Relaxed structures from a DFT study of a free-standing 1.32 nm diameter [001] nanowire of ZrSi2 (Cmcm); 30 atoms per repeat

They can include metastable forms, forms that only their symmetry keeps from distorting, and reference structures, such as a clean host or a free molecule. Many lattices were held, and may come from another functional.

A wire (20 Si and 10 Zr atoms), relaxed in PBEsol:
30
Lattice="3.664 0 0 0 24.1 0 0 -12.05 20.8712" pbc="T F F"
Zr 2.748 6.025 4.27
Si 0.916 4.059 4.772
Si 0.916 7.991 4.772
Si 2.748 4.175 6.241
Si 2.748 7.875 6.241
Zr 0.916 6.025 7.108
Zr 0.916 2.51 7.209
Zr 0.916 9.54 7.209
Si 0.916 0.691 9.213
Si 2.748 6.025 9.248
Si 0.916 11.359 9.213
Si 2.748 2.381 9.258
Si 0.916 4.24 9.283
Si 0.916 7.81 9.283
Si 2.748 9.669 9.258
Zr 2.748 0.636 11.224
Zr 2.748 11.414 11.225
Zr 2.748 4.214 11.413
Zr 2.748 7.836 11.413
Si 0.916 2.313 12.09
Si 0.916 9.737 12.09
Si 0.916 6.025 12.187
Si 2.748 2.105 13.59
Si 2.748 9.945 13.59
Si 2.748 6.025 13.831
Zr 0.916 4.108 14.305
Zr 0.916 7.942 14.305
Si 0.916 6.025 16.269
Si 2.748 4.517 16.479
Si 2.748 7.533 16.479

A wire (20 Si and 10 Zr atoms), relaxed in r2SCAN:
30
Lattice="3.664 0 0 0 24.1 0 0 -12.05 20.8712" pbc="T F F"
Zr 2.748 6.025 4.185
Si 0.916 4.034 4.68
Si 0.916 8.017 4.68
Si 2.748 4.153 6.128
Si 2.748 7.897 6.128
Zr 0.916 6.025 7.059
Zr 0.916 2.509 7.179
Zr 0.916 9.541 7.179
Si 0.916 0.668 9.182
Si 2.748 2.353 9.238
Si 2.748 6.025 9.225
Si 2.748 9.697 9.238
Si 0.916 11.382 9.183
Si 0.916 4.24 9.263
Si 0.916 7.81 9.263
Zr 2.748 0.632 11.222
Zr 2.748 11.418 11.222
Zr 2.748 4.197 11.416
Zr 2.748 7.853 11.416
Si 0.916 2.285 12.177
Si 0.916 6.025 12.22
Si 0.916 9.765 12.177
Si 2.748 2.073 13.645
Si 2.748 9.977 13.645
Si 2.748 6.025 13.82
Zr 0.916 4.103 14.369
Zr 0.916 7.947 14.369
Si 0.916 6.025 16.336
Si 2.748 4.539 16.61
Si 2.748 7.51 16.611
